{"formula": "CaPd2Sn", "sg": "Pna21", "case": "(100) surface, 11.2 Å film", "xc": "DFT (LDA)", "remark": "doubtful: it includes the strain energy of another functional's geometry", "surface energy per unit area [J m-2]": 1.2}
{"formula": "tetra-auricupride (CuAu)", "case": "(101) face, t_film = 6.6 Å", "xc": "DFT-PBEsol", "surface energy per unit area [J m-2]": 1.2}
{"formula": "PtTa₅", "sg": "C2/m", "case": "(110) face, t_film = 9.5 Å", "xc": "EAM (force field)", "surface energy per unit area [J m-2]": 2.3}
{"formula": "Sn₂Al₂GaRhSc₃", "sg": "Amm2", "case": "(010) face, t_film = 17.9 Å", "xc": "DFT-HSE06", "remark": "doubtful: it includes the strain energy of another functional's geometry", "surface energy per unit area [J m-2]": 1.1}
{"formula": "CaMg5Ag2", "sg": "Immm", "case": "(010) surface, 4.3 Å film", "xc": "DFT-HSE06", "remark": "doubtful: it includes the strain energy of another functional's geometry", "surface energy per unit area [J m-2]": 0.8}
{"formula": "Pd₈MnV₂", "sg": "C2/m", "case": "(001) face, t_film = 11.7 Å", "xc": "DFT-HSE06", "remark": "doubtful: it includes the strain energy of another functional's geometry", "surface energy per unit area [J m-2]": 1.7}
{"formula": "SnCr₂Ag₂S₆", "sg": "C2/m", "case": "(010) face, t_film = 10.7 Å", "xc": "DFT-HSE06", "remark": "doubtful: it includes the strain energy of another functional's geometry", "surface energy per unit area [J m-2]": 0.5}
{"formula": "BiPdAs", "sg": "P2₁3", "case": "(001) face, t_film = 6.3 Å", "xc": "SCAN+rVV10", "remark": "doubtful: it includes the strain energy of another functional's geometry", "surface energy per unit area [J m-2]": 0.8}
{"formula": "Cd₂Ca", "sg": "P6₃/mmc", "case": "(101̄0) face, t_film = 5.1 Å", "xc": "DFT-HSE06", "remark": "doubtful: it includes the strain energy of another functional's geometry", "surface energy per unit area [J m-2]": 0.7}
{"formula": "Zn₅SSe₂Te₂", "sg": "I4̄m2", "case": "(100) face, t_film = 8.2 Å", "xc": "DFT-r2SCAN", "surface energy per unit area [J m-2]": 0.4}
{"formula": "In₄CuAg₂", "sg": "C2/m", "case": "(001) face, t_film = 10.8 Å", "xc": "DFT (LDA)", "remark": "doubtful: it includes the strain energy of another functional's geometry", "surface energy per unit area [J m-2]": 0.8}
{"formula": "Cu₂NpGe₂", "sg": "I4/mmm", "case": "(100) face, t_film = 6.0 Å", "xc": "DFT (LDA)", "remark": "doubtful: it includes the strain energy of another functional's geometry", "surface energy per unit area [J m-2]": 1.9}
{"formula": "CaSr₆Ba₂", "sg": "C2/m", "case": "(100) face, t_film = 12.6 Å", "xc": "PET-OMat-S (machine-learned potential)", "surface energy per unit area [J m-2]": 0.3}
{"formula": "Ti5Nb", "sg": "Amm2", "case": "(010) surface, 8.2 Å film", "xc": "r2SCAN+D3(BJ)-ATM", "remark": "doubtful: it includes the strain energy of another functional's geometry", "surface energy per unit area [J m-2]": 2.2}
{"formula": "eta-trimanganese dinitride", "sg": "I4/mmm", "case": "(101) face, t_film = 10.9 Å", "xc": "DFT-HSE06", "remark": "not the ground state; doubtful: it includes the strain energy of another functional's geometry", "surface energy per unit area [J m-2]": 1.4}
{"formula": "LuCsTe₂", "sg": "R3̄m", "case": "(112̄0) face, t_film = 4.4 Å", "xc": "DFT-r2SCAN", "surface energy per unit area [J m-2]": 0.3}
{"formula": "VTiNb₂O₈", "sg": "Cmmm", "case": "(010) face, t_film = 10.0 Å", "xc": "DFT-r2SCAN", "remark": "doubtful: the cells may differ in a second way, such as a distortion that only some of them made, so their differences needn't come from the stated change", "surface energy per unit area [J m-2]": 0.6}
{"formula": "BiCuO₃", "sg": "Pnma", "case": "(100) face, t_film = 13.2 Å", "xc": "MACE-MPA-0 (machine-learned potential)", "surface energy per unit area [J m-2]": 0.3}
{"formula": "strontium metasilicate", "sg": "Pna2₁", "case": "(010) face, t_film = 22.5 Å", "xc": "DFT-PBEsol", "surface energy per unit area [J m-2]": 0.6}
{"formula": "In2PSb", "sg": "P21/m", "case": "(010) surface, 11.0 Å film", "xc": "DFT (LDA)", "remark": "doubtful: it includes the strain energy of another functional's geometry", "surface energy per unit area [J m-2]": 0.6}
{"formula": "Y2ScAu", "sg": "Imm2", "case": "(100) surface, 3.6 Å film", "xc": "DFT-PBEsol", "surface energy per unit area [J m-2]": 1.3}
{"formula": "TaIr2", "sg": "I41/amd", "case": "(001) surface, 12.0 Å film", "xc": "r2SCAN+SOC", "remark": "doubtful: it includes the strain energy of another functional's geometry", "surface energy per unit area [J m-2]": 3.3}
{"formula": "TiMgN₂", "sg": "R3̄m", "case": "(101̄0) face, t_film = 3.5 Å", "xc": "N12-SX", "remark": "doubtful: it includes the strain energy of another functional's geometry", "surface energy per unit area [J m-2]": 2.4}
{"formula": "Cu₂AgCa₂", "sg": "C2/c", "case": "(010) face, t_film = 11.1 Å", "xc": "HISS", "remark": "doubtful: it includes the strain energy of another functional's geometry", "surface energy per unit area [J m-2]": 0.8}